[r2SCAN ΔSCF on r2SCAN+rVV10 geometries] aminated m-HfO₂(001) (3.8 μ-NH₂ nm⁻², 3.8 μ-OH nm⁻²), surface Hf atom (bonded to 5 O and N, and to O of the adsorbate; 1.2 Å below the adsorbate-free surface's top heavy atom) beside the adsorbed product of the step N-H* + MoO2Cl2 → N-MoO2Cl* + HCl, coverage 0.95 per nm² (remark: its lab check passed, but had no case like this; the surface is metastable, as it has a lower form; its calibration, in a metal, may not carry over; the product may have lower forms; less sure for a transition metal in a compound): core-level Hf 4f7/2 binding energy (from the vacuum level of the adsorbate-free surface, calibrated to one measured line) = 20.50 eV
[PBEsol ΔSCF on r2SCAN+rVV10 geometries] hydroxylated α-cristobalite SiO₂(101) (single silanols, 4.9 OH/nm²), Hf atom (in C7H10HfN; bonded to N and 6 C, and to 2 O of the surface) of the adsorbed product of the step O-Hf(C5H5)(NMe2)2* → O-Hf(C5H5)(NMeCH2)* + HNMe2 (earlier: HfCp(NMe2)3 binds at O-H and loses NMe2 as HNMe2), coverage 0.61 per nm² (remark: its lab check passed, but had no case like this; its calibration, in a metal, may not carry over; the product may have lower forms; less sure for a transition metal in a compound): core-level Hf 4f7/2 binding energy (from the vacuum level of the adsorbate-free surface, calibrated to one measured line) = 20.82 eV
[r2SCAN ΔSCF on r2SCAN+rVV10 geometries] Si(100)-2×1 surface saturated with H–Si–Si–OH dimers, all oriented the same way within a row, Hf atom (bonded to 4 F, and to 2 O of the surface) of intact adsorbed HfF4, coverage 0.85 per nm² (remark: its lab check passed, but had no case like this; its calibration, in a metal, may not carry over; less sure, as electrons probably drifted into a level that the hole pulls down; less sure for a transition metal in a compound): core-level Hf 4f7/2 binding energy (from the vacuum level of the adsorbate-free surface, calibrated to one measured line) = 21.87 eV
[PBEsol ΔSCF on r2SCAN+rVV10 geometries] non-crystalline Si₃N₄ functionalized with NH₂ at 4.3 groups/nm² and NH at 4.3 groups/nm², Hf atom (in Cl3Hf; bonded to 3 Cl, and to 3 N of the surface) of the adsorbed product of the step N-H* + HfCl4 → N-HfCl3* + HCl, coverage 0.86 per nm² (remark: its lab check passed, but had no case like this; one small patch, and a learned potential made the glass; the surface is metastable, as it has a lower form; its calibration, in a metal, may not carry over; the product may have lower forms; less sure, as electrons probably drifted into a level that the hole pulls down; less sure for a transition metal in a compound): core-level Hf 4f7/2 binding energy (from the vacuum level of the adsorbate-free surface, calibrated to one measured line) = 20.42 eV